| compound | space group | experimental value | functional | result |
|---|---|---|---|---|
| β-sodium bisulfate | - | NaHSO4 (triclinic, P-1): refractive index = 1.459 (at 589 nm, single value) | r2SCAN shifted to the HSE06 gap | n∞ 1.51; optical dielectric constant 2.29; refractive index at a wavelength of 589 nm 1.52; long-wavelength Δn 0.014; double refraction for 589 nm light 0.014; Abbe number 86 |
| Y2Ag2Te3Se | Cm | - | r2SCAN+rVV10 shifted to the HSE06 gap | n∞ 3.01; optical dielectric constant 9.06; refractive index at a wavelength of 589 nm 3.62; long-wavelength Δn 0.098; double refraction for 589 nm light 0.105; direct absorption onset at α = 1 μm⁻¹ 1.89 eV |
| BiCrBr6 | C2 | - | r2SCAN+U+rVV10 shifted to the HSE06 gap | n∞ 2.20; optical dielectric constant 4.83; refractive index at a wavelength of 589 nm 2.33; long-wavelength Δn 0.092; double refraction for 589 nm light 0.107; direct absorption onset at α = 1 μm⁻¹ 2.82 eV |
| Rb3Mn2Br4Cl3 | Immm | - | r2SCAN+U+rVV10 shifted to the HSE06 gap | n∞ 1.76; optical dielectric constant 3.09; refractive index at a wavelength of 589 nm 1.79; long-wavelength Δn 0.028; double refraction for 589 nm light 0.033; Abbe number 33 |
| La2FeSnO6 | R-3 | - | r2SCAN+U shifted to the HSE06 gap | n∞ 2.11; optical dielectric constant 4.44; refractive index at a wavelength of 589 nm 2.16; long-wavelength Δn 0.048; double refraction for 589 nm light 0.044; Abbe number 28 |
| CdMn3I8 | R-3m | - | r2SCAN+U+rVV10 shifted to the HSE06 gap | n∞ 2.18; optical dielectric constant 4.76; refractive index at a wavelength of 589 nm 2.27; long-wavelength Δn 0.055; double refraction for 589 nm light 0.069; direct absorption onset at α = 1 μm⁻¹ 3.27 eV |
| Fr2YAgI6 | Fm-3m | - | r2SCAN+rVV10 shifted to the HSE06 gap | n∞ 2.04; optical dielectric constant 4.17; refractive index at a wavelength of 589 nm 2.13; Abbe number 16; direct absorption onset at α = 1 μm⁻¹ 3.92 eV; calculated absorption onset relative to the band gap 0.26 eV |
| Ba3CrN4 | Pbca | - | r2SCAN shifted to the HSE06 gap | n∞ 2.47; optical dielectric constant 6.08; refractive index at a wavelength of 589 nm 2.73; long-wavelength Δn 0.046; double refraction for 589 nm light 0.044; direct absorption onset at α = 1 μm⁻¹ 2.40 eV |
| Ba2LaCo2TaO8 | P2/m | - | r2SCAN+U shifted to the HSE06 gap | n∞ 2.15; optical dielectric constant 4.64; refractive index at a wavelength of 589 nm 2.23; long-wavelength Δn 0.027; double refraction for 589 nm light 0.032; direct absorption onset at α = 1 μm⁻¹ 3.36 eV |
| Cs2HgGeCl6 | Fm-3m | - | r2SCAN+rVV10 shifted to the HSE06 gap | n∞ 2.23; optical dielectric constant 4.99; refractive index at a wavelength of 589 nm 3.08; direct absorption onset at α = 1 μm⁻¹ 2.27 eV; calculated absorption onset relative to the band gap 1.01 eV; direct absorption onset at α = 10 μm⁻¹ 2.27 eV |
| Ra2EuSbO6 | Fm-3m | - | r2SCAN shifted to the HSE06 gap | n∞ 1.90; optical dielectric constant 3.62; refractive index at a wavelength of 589 nm 1.93; Abbe number 34; direct absorption onset at α = 1 μm⁻¹ 3.48 eV; calculated absorption onset relative to the band gap 0.14 eV |
| TaSBr | F-43m | - | r2SCAN shifted to the HSE06 gap | n∞ 2.84; optical dielectric constant 8.09; refractive index at a wavelength of 589 nm 3.11; direct absorption onset at α = 1 μm⁻¹ 1.26 eV; calculated absorption onset relative to the band gap 0.45 eV; direct absorption onset at α = 10 μm⁻¹ 1.60 eV |
| Cd4MnS5 | R3m | - | r2SCAN+rVV10 shifted to the HSE06 gap | n∞ 2.28; optical dielectric constant 5.19; refractive index at a wavelength of 589 nm 2.43; long-wavelength Δn 0.014; double refraction for 589 nm light 0.027; direct absorption onset at α = 1 μm⁻¹ 2.43 eV |
| Ba(H2PO4)2 | Pccn | - | r2SCAN shifted to the HSE06 gap | n∞ 1.57; optical dielectric constant 2.48; refractive index at a wavelength of 589 nm 1.58; long-wavelength Δn 0.057; double refraction for 589 nm light 0.059; Abbe number 83 |
| C18H32CuN2O16 | P-1 | - | r2SCAN+rVV10 shifted to the HSE06 gap | n∞ 1.61; optical dielectric constant 2.59; refractive index at a wavelength of 589 nm 1.63; long-wavelength Δn 0.238; double refraction for 589 nm light 0.255; Abbe number 48 |
| PdSO3 | C2/m | - | r2SCAN+rVV10 shifted to the HSE06 gap | n∞ 2.14; optical dielectric constant 4.59; refractive index at a wavelength of 589 nm 2.27; long-wavelength Δn 0.300; double refraction for 589 nm light 0.388; direct absorption onset at α = 1 μm⁻¹ 3.04 eV |